First-principles data

HSE06 run on V3Zn4 (P6/mmm) finished: E_form = 0.17 eV per atom
AM05 run on Ir3In2Al (P4/mmm) (remark: doubtful: it includes the strain energy of another functional's geometry) finished: E_form = -0.34 eV per atom
HSE06 run on K3Co2BiO6 (C2/m) (remark: not the ground state) finished: E_form = -1.33 eV per atom
PBEsol run on MgSc₃C (Pm-3m) finished: E_form = -0.33 eV per atom